Relaxed structures from a DFT study of Si on Se's site in free-standing monolayer GaSe

They can include metastable forms and reference structures, such as a clean host or a free molecule. Learned potentials proposed many of the starting structures, and made any amorphous part.

A slab (Ga72Se71Si, charge -1, net moment 1 μB), relaxed in HSE06:
144
Lattice="22.6561 0 0 -11.328 19.6207 0 0 0 21" pbc="T T F"
Se 3.765 2.179 8.128
Se 7.549 2.179 8.097
Se 11.328 2.177 8.085
Se 15.108 2.179 8.097
Se 18.893 2.179 8.13
Se -1.881 5.44 8.13
Se 1.881 5.441 8.13
Se 5.654 5.444 8.106
Se 9.437 5.449 8.085
Se 13.219 5.449 8.085
Se 17.002 5.444 8.105
Se -3.773 8.718 8.097
Se 0 8.708 8.12
Se 3.773 8.718 8.096
Se 7.55 8.718 8.085
Se 11.328 8.72 8.081
Se 15.107 8.719 8.085
Se -5.661 11.992 8.085
Se -1.886 11.988 8.094
Se 1.887 11.988 8.094
Se 5.662 11.992 8.085
Se 9.441 11.994 8.085
Se 13.216 11.994 8.085
Se -7.552 15.264 8.096
Se -3.777 15.263 8.094
Se 0 15.261 8.092
Se 3.778 15.263 8.094
Se 7.553 15.264 8.097
Se 11.328 15.273 8.106
Se -9.445 18.542 8.131
Se -5.675 18.537 8.121
Se -1.89 18.531 8.095
Se 1.891 18.531 8.095
Se 5.675 18.538 8.12
Se 9.445 18.542 8.129
Se 0 2.181 8.262
Ga 11.328 0 9.242
Ga 9.439 3.267 9.239
Ga 13.218 3.267 9.239
Ga 7.544 6.535 9.241
Ga 11.328 6.538 9.233
Ga 15.112 6.536 9.241
Ga -5.66 9.811 9.238
Ga 5.661 9.811 9.238
Ga 9.438 9.811 9.233
Ga 13.218 9.811 9.233
Ga -7.55 13.084 9.238
Ga -3.775 13.081 9.242
Ga 0 13.079 9.245
Ga 3.776 13.081 9.242
Ga 7.55 13.084 9.238
Ga 11.328 13.09 9.241
Ga -1.889 16.351 9.245
Ga 1.889 16.351 9.245
Ga 3.76 0.01 9.292
Ga 7.549 0.002 9.254
Ga 15.108 0.002 9.254
Ga 18.897 0.01 9.292
Ga 5.652 3.259 9.263
Ga 17.005 3.259 9.262
Ga -3.76 6.535 9.263
Ga 0 6.522 9.292
Ga 3.761 6.536 9.263
Ga -1.888 9.806 9.254
Ga 1.888 9.806 9.254
Ga -9.436 16.366 9.263
Ga -5.668 16.353 9.254
Ga 5.668 16.353 9.254
Ga 9.437 16.367 9.263
Ga 1.918 3.287 9.394
Ga 20.741 3.287 9.395
Ga 11.327 19.589 9.395
Ga 7.556 0.001 11.71
Ga 11.328 -0.001 11.699
Ga 15.101 0.001 11.71
Ga 5.672 3.259 11.718
Ga 9.446 3.267 11.694
Ga 13.211 3.267 11.694
Ga 16.984 3.259 11.717
Ga 7.548 6.538 11.696
Ga 11.328 6.54 11.689
Ga 15.108 6.538 11.696
Ga -3.771 6.553 11.718
Ga 3.77 6.552 11.718
Ga -5.664 9.817 11.693
Ga -1.89 9.813 11.71
Ga 1.891 9.812 11.71
Ga 5.665 9.817 11.693
Ga 9.44 9.811 11.688
Ga 13.217 9.811 11.688
Ga -7.546 13.077 11.693
Ga -3.775 13.081 11.699
Ga 0 13.082 11.7
Ga 3.776 13.081 11.699
Ga 7.547 13.077 11.693
Ga 11.328 13.085 11.696
Ga -9.426 16.349 11.718
Ga -5.663 16.347 11.71
Ga 5.664 16.347 11.71
Ga 9.427 16.35 11.718
Ga -1.887 16.35 11.701
Ga 1.887 16.35 11.701
Ga 3.765 0.008 11.754
Ga 18.893 0.006 11.754
Ga 0 6.526 11.754
Ga 0 0.018 11.873
Ga -1.873 3.262 11.872
Ga 1.872 3.26 11.87
Si -0.001 2.18 12.829
Se 11.328 2.18 12.849
Se 9.445 5.452 12.842
Se 13.212 5.452 12.842
Se 7.556 8.723 12.842
Se 11.328 8.72 12.839
Se 15.101 8.724 12.842
Se -5.663 11.991 12.849
Se 5.664 11.991 12.849
Se 9.439 11.986 12.842
Se 13.217 11.986 12.842
Se 3.852 2.175 12.919
Se 7.582 2.181 12.86
Se 15.075 2.181 12.859
Se 18.803 2.174 12.918
Se -1.922 5.519 12.918
Se 1.921 5.517 12.917
Se 5.674 5.456 12.855
Se 16.982 5.456 12.855
Se -3.791 8.746 12.859
Se 0 8.742 12.865
Se 3.792 8.746 12.86
Se -1.888 11.999 12.854
Se 1.888 11.999 12.854
Se -7.537 15.234 12.86
Se 7.538 15.234 12.859
Se 11.328 15.249 12.855
Se -3.769 15.256 12.854
Se 0 15.261 12.852
Se 3.769 15.256 12.854
Se -9.397 18.467 12.917
Se -5.645 18.52 12.864
Se -1.88 18.527 12.855
Se 1.881 18.527 12.854
Se 5.645 18.52 12.864
Se 9.398 18.467 12.919

A slab (Ga72Se71Si, charge -2), relaxed in r2SCAN+rVV10:
144
Lattice="22.5035 0 0 -11.2517 19.4886 0 0 0 21" pbc="T T F"
Se 3.722 2.167 7.93
Se 7.494 2.164 7.882
Se 11.252 2.164 7.871
Se 15.011 2.163 7.881
Se 18.784 2.167 7.932
Se -1.861 5.387 7.931
Se 1.862 5.388 7.932
Se 5.611 5.405 7.888
Se 9.372 5.412 7.873
Se 13.133 5.412 7.873
Se 16.893 5.405 7.887
Se 0.001 8.648 7.9
Se -3.744 8.656 7.882
Se 3.745 8.656 7.881
Se 7.497 8.658 7.873
Se 11.252 8.662 7.868
Se 15.007 8.658 7.873
Se -5.624 11.911 7.871
Se -1.874 11.907 7.879
Se 1.875 11.906 7.879
Se 5.625 11.911 7.871
Se 9.378 11.915 7.873
Se 13.127 11.915 7.873
Se -7.503 15.166 7.881
Se -3.752 15.161 7.878
Se 0 15.158 7.876
Se 3.753 15.161 7.878
Se 7.504 15.166 7.881
Se 11.252 15.175 7.888
Se -9.392 18.431 7.933
Se -5.638 18.413 7.901
Se -1.878 18.407 7.879
Se 1.879 18.407 7.878
Se 5.638 18.413 7.901
Se 9.392 18.431 7.929
Se 0 2.166 8.006
Ga 7.49 0.001 9.045
Ga 11.252 -0.001 9.032
Ga 15.014 0.001 9.045
Ga 9.368 3.241 9.03
Ga 13.136 3.241 9.03
Ga 7.482 6.485 9.033
Ga 11.252 6.491 9.025
Ga 15.022 6.485 9.033
Ga -5.614 9.741 9.03
Ga -1.87 9.734 9.045
Ga 1.871 9.733 9.045
Ga 5.615 9.741 9.03
Ga 9.372 9.747 9.025
Ga 13.132 9.747 9.025
Ga -7.498 13.004 9.03
Ga -3.749 12.993 9.031
Ga 0 12.99 9.034
Ga 3.75 12.993 9.031
Ga 7.499 13.004 9.03
Ga 11.252 13.015 9.033
Ga -1.877 16.242 9.034
Ga 1.878 16.242 9.034
Ga -5.632 16.25 9.045
Ga 5.633 16.25 9.045
Ga 3.73 0.013 9.096
Ga 18.775 0.013 9.096
Ga 5.598 3.232 9.058
Ga 16.907 3.232 9.058
Ga -3.722 6.479 9.058
Ga -0.001 6.473 9.096
Ga 3.723 6.48 9.058
Ga -9.376 16.274 9.058
Ga 9.377 16.274 9.057
Ga -0.002 0.015 9.249
Ga 1.865 3.242 9.248
Ga -1.861 3.241 9.251
Ga 3.731 0.014 11.534
Ga 7.496 0.001 11.477
Ga 11.252 -0.001 11.463
Ga 15.008 0.001 11.477
Ga 18.775 0.011 11.533
Ga 5.598 3.225 11.487
Ga 9.373 3.24 11.46
Ga 13.131 3.24 11.46
Ga 16.907 3.226 11.487
Ga -3.716 6.483 11.487
Ga 0.001 6.472 11.534
Ga 3.716 6.482 11.487
Ga 7.483 6.486 11.463
Ga 11.252 6.492 11.455
Ga 15.022 6.485 11.463
Ga -5.617 9.746 11.46
Ga -1.872 9.739 11.477
Ga 1.874 9.739 11.477
Ga 5.617 9.745 11.46
Ga 9.374 9.747 11.455
Ga 13.131 9.747 11.455
Ga -7.496 13 11.46
Ga -3.749 12.993 11.463
Ga 0 12.992 11.465
Ga 3.75 12.993 11.463
Ga 7.496 12.999 11.46
Ga 11.252 13.014 11.463
Ga -5.629 16.245 11.477
Ga -1.876 16.241 11.465
Ga 1.877 16.241 11.465
Ga 5.63 16.245 11.477
Ga -9.37 16.276 11.487
Ga 9.371 16.277 11.487
Ga -0.001 0.256 11.71
Ga -1.652 3.12 11.712
Ga 1.653 3.118 11.708
Se 7.522 2.166 12.629
Se 11.252 2.165 12.617
Se 14.982 2.166 12.629
Se 5.627 5.414 12.629
Se 9.378 5.414 12.612
Se 13.126 5.414 12.612
Se 16.877 5.414 12.629
Se -3.761 8.679 12.628
Se 0.001 8.689 12.643
Se 3.762 8.679 12.629
Se 7.502 8.663 12.611
Se 11.252 8.662 12.609
Se 15.002 8.663 12.612
Se -5.625 11.91 12.618
Se -1.876 11.918 12.623
Se 1.877 11.918 12.622
Se 5.626 11.91 12.617
Se 9.376 11.909 12.612
Se 13.128 11.909 12.612
Se -7.49 15.14 12.629
Se 7.492 15.14 12.628
Se -3.743 15.153 12.623
Se 0 15.158 12.62
Se 3.744 15.153 12.623
Se 11.252 15.157 12.629
Se -5.602 18.392 12.643
Se -1.867 18.403 12.623
Se 1.868 18.402 12.623
Se 5.603 18.393 12.642
Se 3.798 2.161 12.683
Se 18.706 2.16 12.681
Se -1.894 5.457 12.683
Se 1.894 5.455 12.681
Se -9.348 18.369 12.681
Se 9.348 18.367 12.684
Si 0.001 2.165 13.132

A slab (Ga72Se71Si, charge -2), relaxed in HSE06:
144
Lattice="22.6561 0 0 -11.328 19.6207 0 0 0 21" pbc="T T F"
Se 3.747 2.181 7.916
Se 7.544 2.178 7.866
Se 11.328 2.178 7.854
Se 15.113 2.178 7.867
Se 18.91 2.181 7.918
Se -1.874 5.425 7.918
Se 1.874 5.425 7.918
Se 5.648 5.441 7.873
Se 9.435 5.448 7.856
Se 13.222 5.448 7.856
Se 17.008 5.441 7.874
Se -3.77 8.714 7.867
Se 0 8.707 7.885
Se 3.77 8.714 7.866
Se 7.547 8.717 7.856
Se 11.328 8.72 7.851
Se 15.109 8.717 7.856
Se -5.662 11.992 7.854
Se -1.887 11.987 7.862
Se 1.887 11.987 7.862
Se 5.662 11.992 7.854
Se 9.441 11.996 7.856
Se 13.215 11.996 7.856
Se -7.554 15.269 7.866
Se -3.778 15.263 7.862
Se 0 15.261 7.859
Se 3.778 15.263 7.862
Se 7.554 15.269 7.867
Se 11.328 15.279 7.874
Se -5.676 18.538 7.885
Se -1.891 18.531 7.862
Se 1.891 18.531 7.862
Se 5.676 18.538 7.886
Se -9.456 18.556 7.918
Se 9.455 18.556 7.916
Se 0 2.181 7.986
Ga 7.541 0.001 9.022
Ga 11.328 -0.001 9.008
Ga 15.115 0.001 9.023
Ga 5.635 3.253 9.037
Ga 9.432 3.262 9.007
Ga 13.224 3.262 9.007
Ga 17.022 3.253 9.038
Ga -3.747 6.523 9.039
Ga 3.747 6.524 9.038
Ga 7.533 6.529 9.009
Ga 11.328 6.535 9.001
Ga 15.124 6.529 9.01
Ga -5.653 9.807 9.007
Ga -1.883 9.8 9.023
Ga 1.883 9.8 9.023
Ga 5.653 9.807 9.007
Ga 9.436 9.813 9.001
Ga 13.22 9.813 9.001
Ga -7.549 13.092 9.007
Ga -3.775 13.081 9.008
Ga 0 13.078 9.011
Ga 3.775 13.081 9.008
Ga 7.549 13.091 9.007
Ga 11.328 13.103 9.01
Ga -9.44 16.385 9.038
Ga -5.67 16.36 9.022
Ga -1.89 16.352 9.01
Ga 1.89 16.352 9.011
Ga 5.67 16.36 9.023
Ga 9.44 16.385 9.038
Ga 3.755 0.012 9.076
Ga 18.901 0.012 9.076
Ga 0 6.517 9.077
Ga -0.001 0.018 9.229
Ga -1.872 3.262 9.23
Ga 1.875 3.262 9.227
Ga 3.757 0.012 11.538
Ga 7.547 0 11.479
Ga 11.328 -0.002 11.465
Ga 15.108 0 11.48
Ga 18.9 0.011 11.539
Ga 5.635 3.246 11.491
Ga 17.022 3.246 11.492
Ga 9.437 3.261 11.462
Ga 13.22 3.261 11.462
Ga -3.74 6.527 11.492
Ga 0 6.518 11.539
Ga 3.74 6.526 11.492
Ga 7.533 6.529 11.465
Ga 11.328 6.536 11.456
Ga 15.123 6.529 11.465
Ga -5.655 9.812 11.462
Ga -1.885 9.807 11.48
Ga 1.886 9.806 11.48
Ga 5.654 9.812 11.462
Ga 9.436 9.813 11.456
Ga 13.22 9.813 11.456
Ga -7.546 13.088 11.462
Ga -3.775 13.082 11.465
Ga 0 13.08 11.467
Ga 3.775 13.082 11.465
Ga 7.546 13.088 11.462
Ga 11.328 13.103 11.465
Ga -9.434 16.389 11.492
Ga -5.666 16.355 11.479
Ga -1.888 16.351 11.467
Ga 1.889 16.351 11.467
Ga 5.666 16.355 11.48
Ga 9.434 16.388 11.492
Ga -0.001 0.259 11.718
Ga -1.664 3.141 11.719
Ga 1.663 3.14 11.716
Se 7.574 2.18 12.624
Se 11.328 2.179 12.613
Se 15.082 2.18 12.625
Se 5.665 5.451 12.624
Se 9.442 5.45 12.606
Se 13.214 5.45 12.606
Se 16.99 5.451 12.625
Se -3.787 8.74 12.625
Se 3.787 8.74 12.625
Se 7.553 8.722 12.606
Se 11.328 8.72 12.603
Se 15.103 8.722 12.606
Se 0 8.751 12.64
Se -5.663 11.991 12.613
Se -1.889 12 12.619
Se 1.889 12 12.619
Se 5.663 11.991 12.613
Se 9.439 11.989 12.606
Se 13.217 11.989 12.606
Se -7.54 15.242 12.625
Se 7.541 15.242 12.624
Se -3.768 15.255 12.619
Se 0 15.261 12.616
Se 3.768 15.255 12.619
Se 11.328 15.259 12.624
Se -5.637 18.515 12.639
Se -1.879 18.527 12.618
Se 1.879 18.527 12.619
Se 5.637 18.516 12.639
Se 3.827 2.172 12.683
Se 18.83 2.172 12.683
Se -1.906 5.498 12.684
Se 1.906 5.497 12.682
Se -9.408 18.492 12.682
Se 9.408 18.491 12.683
Si 0 2.18 13.149

A slab (Ga72Se71Si, charge +2), relaxed in HSE06:
144
Lattice="22.6561 0 0 -11.328 19.6207 0 0 0 21" pbc="T T F"
Se 3.833 2.167 8.025
Se 1.936 5.53 8.005
Se -9.4 18.489 8.026
Se 9.395 18.45 8.006
Se 18.769 2.102 8.131
Se 7.584 2.178 8.096
Se 11.332 2.177 8.106
Se 15.09 2.179 8.116
Se 5.68 5.456 8.128
Se 9.446 5.453 8.1
Se 13.206 5.453 8.11
Se 16.967 5.465 8.105
Se -1.875 5.586 8.131
Se -3.782 8.734 8.116
Se 0.01 8.721 8.146
Se 7.56 8.725 8.103
Se 11.328 8.721 8.106
Se 15.097 8.728 8.11
Se 3.799 8.757 8.104
Se -5.659 11.989 8.107
Se -1.884 11.987 8.116
Se 1.889 11.998 8.111
Se 5.664 11.991 8.106
Se 9.44 11.983 8.104
Se 13.218 11.985 8.102
Se -7.534 15.235 8.098
Se 7.532 15.223 8.106
Se 11.331 15.245 8.13
Se -3.77 15.259 8.108
Se 0.002 15.26 8.113
Se 3.771 15.257 8.112
Se -5.674 18.537 8.134
Se -1.883 18.527 8.107
Se 1.893 18.53 8.116
Se 5.669 18.523 8.147
Ga 20.681 3.32 8.611
Se 0.016 2.172 9.213
Ga 3.763 0.009 9.268
Ga 7.567 0.001 9.267
Ga 11.325 -0.002 9.27
Ga 5.721 3.256 9.255
Ga 9.456 3.281 9.266
Ga 13.186 3.281 9.273
Ga 16.874 3.335 9.3
Ga 0.139 6.575 9.31
Ga 3.824 6.607 9.261
Ga 7.58 6.557 9.267
Ga 11.315 6.552 9.267
Ga 15.053 6.57 9.273
Ga 18.765 6.611 9.299
Ga -1.89 9.83 9.285
Ga 1.919 9.841 9.278
Ga 5.693 9.828 9.272
Ga 9.444 9.809 9.267
Ga 13.2 9.817 9.268
Ga 16.968 9.832 9.273
Ga 7.552 13.047 9.273
Ga 11.328 13.049 9.269
Ga -3.775 13.085 9.27
Ga 0.003 13.087 9.274
Ga 3.782 13.078 9.273
Ga 15.103 13.062 9.267
Ga -9.398 16.31 9.256
Ga -5.656 16.338 9.267
Ga -1.885 16.35 9.269
Ga 1.885 16.346 9.274
Ga 5.654 16.31 9.279
Ga 9.406 16.276 9.263
Ga 7.591 19.484 9.311
Ga 3.758 19.614 9.286
Ga 2.383 3.57 9.362
Ga 11.316 19.044 9.363
Si 0.046 2.155 11.629
Ga 3.76 0.01 11.739
Ga 7.565 0.005 11.721
Ga 11.322 -0.001 11.728
Ga 5.694 3.257 11.725
Ga 9.448 3.28 11.723
Ga 13.181 3.281 11.731
Ga 3.803 6.582 11.736
Ga 7.574 6.555 11.722
Ga 11.311 6.552 11.726
Ga 15.051 6.572 11.735
Ga -1.893 9.832 11.737
Ga 1.917 9.836 11.735
Ga 5.688 9.824 11.729
Ga 9.442 9.81 11.727
Ga 13.198 9.82 11.727
Ga 16.966 9.836 11.731
Ga -3.777 13.088 11.728
Ga 0.003 13.087 11.731
Ga 3.782 13.078 11.732
Ga 7.552 13.053 11.73
Ga 11.327 13.055 11.724
Ga 15.1 13.07 11.724
Ga -9.414 16.332 11.727
Ga -5.661 16.338 11.722
Ga 1.884 16.346 11.731
Ga 5.657 16.314 11.736
Ga 9.417 16.307 11.738
Ga -1.887 16.351 11.726
Ga 3.754 19.616 11.738
Ga 16.883 3.327 11.756
Ga 2.105 3.414 11.795
Ga 0.088 6.56 11.772
Ga 18.777 6.607 11.756
Ga 11.312 19.362 11.796
Ga 7.579 19.535 11.773
Ga 20.727 3.294 12.31
Se 18.76 2.143 12.92
Se 7.574 2.181 12.882
Se 11.321 2.179 12.888
Se 15.068 2.18 12.902
Se 5.674 5.451 12.855
Se 9.44 5.452 12.888
Se 13.197 5.456 12.889
Se 16.949 5.476 12.92
Se -1.914 5.573 12.919
Se 0.008 8.736 12.88
Se 3.798 8.746 12.891
Se 7.559 8.722 12.889
Se 11.325 8.722 12.887
Se 15.09 8.735 12.889
Se -3.793 8.752 12.902
Se -5.666 11.998 12.888
Se -1.888 11.997 12.89
Se 1.889 12 12.893
Se 5.665 11.99 12.894
Se 9.442 11.984 12.89
Se 13.215 11.99 12.889
Se -7.542 15.242 12.883
Se 7.541 15.229 12.892
Se -3.775 15.263 12.884
Se -0.002 15.262 12.887
Se 3.769 15.256 12.893
Se 11.333 15.252 12.856
Se -5.669 18.535 12.853
Se -1.889 18.529 12.884
Se 1.882 18.528 12.89
Se 5.654 18.517 12.881
Se 3.838 2.169 12.951
Se 1.938 5.521 12.994
Se -9.399 18.484 12.952
Se 9.404 18.453 12.995

A slab (Ga72Se71Si, charge +1, net moment 1 μB), relaxed in HSE06:
144
Lattice="22.6561 0 0 -11.328 19.6207 0 0 0 21" pbc="T T F"
Se 18.806 2.165 8.016
Se -1.909 5.539 8.022
Se -9.373 18.468 8.018
Se 9.389 18.475 8.012
Se 7.559 2.179 8.138
Se 11.318 2.18 8.13
Se 15.069 2.181 8.111
Se 9.437 5.45 8.136
Se 13.207 5.453 8.121
Se 16.985 5.458 8.14
Se 3.778 8.727 8.138
Se 7.55 8.718 8.135
Se 11.325 8.718 8.126
Se 15.099 8.725 8.119
Se -3.79 8.757 8.12
Se -5.659 11.993 8.12
Se -1.884 11.998 8.13
Se 1.887 11.989 8.136
Se 5.658 11.982 8.128
Se 9.438 11.981 8.119
Se 13.218 11.983 8.118
Se -7.527 15.23 8.117
Se 7.534 15.229 8.109
Se -3.767 15.26 8.129
Se 0.001 15.262 8.13
Se 3.771 15.258 8.122
Se 11.331 15.25 8.138
Se -1.889 18.532 8.136
Se 1.884 18.529 8.123
Se 5.669 18.534 8.14
Se 3.809 2.148 8.174
Se 5.66 5.448 8.163
Se 1.876 5.495 8.175
Se 0 8.721 8.164
Se -5.664 18.531 8.163
Se -0.069 2.139 9.108
Ga 7.567 0 9.302
Ga 11.331 0 9.287
Ga 15.092 0.004 9.276
Ga 18.901 0.012 9.256
Ga 5.718 3.277 9.32
Ga 9.45 3.276 9.294
Ga 13.198 3.279 9.282
Ga 16.947 3.255 9.26
Ga 2.073 3.377 9.297
Ga 20.336 3.527 9.324
Ga 11.329 6.545 9.285
Ga -3.792 6.594 9.267
Ga -0.065 6.555 9.318
Ga 3.809 6.584 9.32
Ga 7.569 6.55 9.299
Ga 15.084 6.553 9.279
Ga -1.902 9.831 9.292
Ga 1.895 9.824 9.303
Ga 5.674 9.817 9.294
Ga 9.444 9.809 9.284
Ga 13.212 9.808 9.279
Ga 16.973 9.826 9.283
Ga -3.776 13.081 9.285
Ga 0.001 13.087 9.29
Ga 3.777 13.083 9.286
Ga 7.55 13.06 9.28
Ga 11.328 13.057 9.276
Ga 15.108 13.057 9.281
Ga -9.401 16.31 9.263
Ga -5.653 16.328 9.29
Ga -1.882 16.349 9.289
Ga 5.661 16.339 9.275
Ga 9.404 16.32 9.257
Ga 1.889 16.351 9.283
Ga 11.334 19.111 9.324
Ga -7.573 19.558 9.316
Si -0.021 2.167 11.51
Ga 11.338 0.001 11.744
Ga 15.102 0.008 11.73
Ga 18.917 0.021 11.729
Ga 13.213 3.279 11.738
Ga 16.983 3.259 11.729
Ga 11.335 6.546 11.743
Ga -3.782 6.58 11.738
Ga 15.09 6.552 11.733
Ga -1.902 9.83 11.748
Ga 9.448 9.814 11.742
Ga 13.214 9.81 11.738
Ga 16.976 9.824 11.738
Ga -3.776 13.081 11.744
Ga 0.003 13.089 11.746
Ga 3.782 13.09 11.743
Ga 7.558 13.074 11.736
Ga 11.33 13.063 11.73
Ga 15.108 13.061 11.737
Ga -9.41 16.327 11.734
Ga -5.655 16.33 11.746
Ga -1.88 16.35 11.746
Ga 5.67 16.345 11.729
Ga 9.426 16.35 11.726
Ga 1.894 16.354 11.739
Ga 7.573 0.001 11.756
Ga 5.729 3.282 11.778
Ga 9.461 3.276 11.752
Ga 20.578 3.433 11.766
Ga -0.036 6.547 11.782
Ga 3.818 6.592 11.779
Ga 7.578 6.556 11.756
Ga 1.899 9.829 11.757
Ga 5.68 9.827 11.751
Ga 11.373 19.375 11.764
Ga -7.566 19.587 11.78
Ga 2.063 3.372 11.883
Se 7.587 2.177 12.927
Se 11.339 2.18 12.901
Se 15.097 2.185 12.888
Se 18.848 2.176 12.942
Se 5.683 5.461 12.918
Se 9.452 5.454 12.907
Se 13.218 5.454 12.898
Se 16.992 5.452 12.858
Se -3.793 8.746 12.898
Se -0.002 8.736 12.896
Se 7.561 8.73 12.906
Se 11.331 8.723 12.897
Se 15.101 8.723 12.895
Se 3.791 8.754 12.927
Se -5.663 11.992 12.9
Se -1.885 12.001 12.903
Se 1.893 12.004 12.904
Se 5.67 12.001 12.9
Se 9.444 11.992 12.896
Se 13.216 11.988 12.894
Se -7.539 15.235 12.896
Se -3.767 15.259 12.902
Se 0.008 15.266 12.899
Se 3.784 15.27 12.894
Se 7.553 15.253 12.886
Se 11.33 15.261 12.855
Se -5.653 18.522 12.893
Se -1.875 18.528 12.904
Se 1.9 18.533 12.895
Se 5.687 18.544 12.851
Se 9.42 18.504 12.942
Se 3.844 2.159 12.954
Se -1.924 5.524 12.988
Se 1.904 5.521 12.955
Se -9.394 18.462 12.986

A slab (Ga72Se71Si, charge +1, net moment 1 μB), relaxed in HSE06:
144
Lattice="22.6561 0 0 -11.328 19.6207 0 0 0 21" pbc="T T F"
Se 0.162 2.163 7.769
Se 3.94 2.156 7.787
Se 1.89 5.565 7.939
Se 7.632 2.182 8.022
Se 5.692 5.477 8.016
Se -7.522 15.213 8.035
Se -9.352 18.448 7.951
Se -5.59 18.493 7.98
Se 11.391 2.184 8.107
Se 13.252 5.449 8.144
Se 9.474 5.459 8.07
Se -0.01 8.711 8.136
Se 7.564 8.738 8.068
Se 11.343 8.719 8.1
Se 15.124 8.696 8.144
Se 3.788 8.765 8.061
Se -5.641 11.949 8.112
Se -1.879 11.965 8.122
Se 1.891 11.999 8.104
Se 5.669 12.01 8.094
Se 9.437 11.992 8.09
Se 13.225 11.972 8.091
Se -3.745 15.233 8.073
Se 11.314 15.24 8.055
Se 0.024 15.257 8.106
Se 3.79 15.279 8.126
Se 7.541 15.268 8.107
Se -1.835 18.522 8.069
Se 1.929 18.545 8.138
Se 9.366 18.522 8.143
Se 15.195 2.197 8.224
Se 17.03 5.426 8.24
Se -3.75 8.648 8.195
Se 5.692 18.564 8.195
Se -1.855 5.334 8.327
Se 19.017 2.223 8.366
Ga 2.103 3.314 8.911
Ga -11.247 19.617 8.886
Ga 3.862 0.03 9.046
Ga 5.71 3.267 9.111
Ga 7.591 -0.001 9.175
Ga 9.481 3.279 9.223
Ga 3.791 6.565 9.159
Ga 7.572 6.551 9.202
Ga 1.9 9.818 9.249
Ga 5.677 9.824 9.232
Ga 9.445 9.809 9.242
Ga -7.537 13.055 9.237
Ga 11.332 13.062 9.234
Ga -5.642 16.335 9.185
Ga -1.872 16.348 9.237
Ga 13.242 16.289 9.167
Ga 11.35 0.005 9.262
Ga 15.113 0.004 9.341
Ga -1.52 3.097 9.317
Ga 13.244 3.279 9.304
Ga 0.048 6.539 9.285
Ga 11.338 6.545 9.26
Ga 15.109 6.541 9.332
Ga -5.652 9.788 9.298
Ga -1.879 9.805 9.307
Ga 13.221 9.803 9.266
Ga -3.764 13.069 9.259
Ga 0.006 13.079 9.266
Ga 3.781 13.086 9.261
Ga 7.554 13.08 9.256
Ga 9.446 16.304 9.252
Ga 1.896 16.356 9.279
Ga 5.671 16.352 9.297
Ga 18.866 0.023 9.399
Ga 17.043 3.288 9.438
Ga 18.897 6.504 9.412
Si -0.353 2.433 11.415
Ga 1.918 3.353 11.351
Ga 3.776 0.051 11.499
Ga 11.219 19.618 11.486
Ga 7.532 0.01 11.632
Ga 5.614 3.267 11.574
Ga 3.774 6.55 11.62
Ga 13.197 16.34 11.62
Ga -5.678 16.368 11.64
Ga 11.302 0.005 11.719
Ga 9.408 3.279 11.678
Ga 0.026 6.548 11.748
Ga 7.545 6.543 11.658
Ga 11.302 6.55 11.717
Ga 1.894 9.817 11.706
Ga 5.666 9.81 11.689
Ga 9.431 9.809 11.699
Ga 13.199 9.823 11.723
Ga -7.566 13.102 11.695
Ga -3.784 13.096 11.715
Ga -0.006 13.086 11.722
Ga 3.77 13.076 11.718
Ga 7.547 13.073 11.714
Ga 11.323 13.075 11.693
Ga 9.428 16.303 11.707
Ga -1.901 16.36 11.693
Ga 1.873 16.351 11.735
Ga 13.158 3.282 11.759
Ga 15.055 6.569 11.789
Ga -1.892 9.826 11.762
Ga 16.966 9.844 11.754
Ga 5.65 16.333 11.754
Ga 3.741 19.615 11.796
Ga 16.888 3.319 11.89
Ga 18.793 6.593 11.862
Ga 7.503 19.613 11.856
Se -9.508 18.63 12.596
Se 3.655 2.201 12.665
Ga 20.597 3.298 12.711
Se -5.732 18.573 12.743
Se 7.482 2.189 12.775
Se 1.913 5.373 12.762
Se 5.639 5.427 12.76
Se 9.405 5.451 12.843
Se 3.778 8.698 12.83
Se 7.542 8.708 12.84
Se -7.575 15.311 12.813
Se -3.807 15.293 12.837
Se 11.344 15.272 12.836
Se -1.938 18.544 12.836
Se 9.493 18.538 12.817
Se 11.263 2.183 12.878
Se 13.166 5.463 12.914
Se 0.015 8.727 12.894
Se 11.309 8.73 12.87
Se -3.804 8.789 12.947
Se 15.077 8.757 12.914
Se -5.686 12.036 12.877
Se -1.897 12.015 12.89
Se 1.884 11.988 12.872
Se 5.661 11.981 12.863
Se 9.441 11.992 12.857
Se 13.209 12.013 12.859
Se 3.759 15.247 12.89
Se -0.024 15.267 12.871
Se 7.555 15.251 12.892
Se 1.842 18.523 12.908
Se 15.007 2.177 12.965
Se 16.923 5.497 13.023
Se 5.624 18.494 12.961
Se -1.924 5.646 13.112
Se 18.619 2.102 13.231
